DFT results

At the r2SCAN molecular dynamics level, the recoil ejection of F from the surface of clean Cu(111) surface after addition of 9.1 F/nm² (outermost F atom with 3 F-Cu bonds to the surface, 4.12 eV recoil along the outward surface normal, 0.66 nm² cell, 0 K, single trajectory) shows a magnetic moment within the F's atomic spheres (at 8.55 fs) of 0.00 μB, a magnetic moment within the F's atomic spheres (at 19.05 fs) of 0.00 μB, a magnetic moment within the F's atomic spheres (at 33.12 fs) of 0.44 μB, a magnetic moment within the F's atomic spheres (at 47.94 fs) of 0.52 μB and a magnetic moment within the F's atomic spheres (at 67.54 fs) of 0.60 μB.